DFT results

Ba2Pt3, (110) surface slab, thickness ≈ 7 Å
functional: rev-vdW-DF2
DOS near EF (about ±0.2 eV): 0.478 states/eV per atom

Ni3Al in P63/mmc, (0001) surface, 8.1 Å film
functional: EAM (force field)
surface energy γ: 2.0 J/m^2

(0 1 0) monoclinic SrTeO4 surface in P2/c, 18.1 Å thick
functional: r²SCAN
EA: 3.2 eV

monoclinic Ga4AlBN4Bi2 in Cm
functional: HISS
computed band gap Eg: 0.0 eV

(1 0 0) tetragonal TbAgTe2 surface in P-421m, 6.9 Å thick
functional: PBEsol
remark: not the ground state
ionisation energy: 5.3 eV

Mn5Si3-type Y5Si3, Ag_Y center (8-fold site), 1 of 30 replaced
functional: r²SCAN
substitutional energy: 1.7 eV

monoclinic Sc2Bi2Sb2Te9 in Cm, atomically thin sheet, 2 ML
functional: rVV10
conduction-band effective mass: 0.75 mₑ

monoclinic Pb2HgO2Cl2 in C2/m, atomically thin sheet, 2 ML
functional: r2SCAN+rVV10
cleaving energy: 0.5 J/m^2